## PdAu12Ag3 [P4/mmm, #123], neutral H_{i}, simulation box of 32 atoms
DFT-r2SCAN results
electronic DOS in a window of about ±0.4 eV centered on the Fermi energy: 0.290 states/eV per atom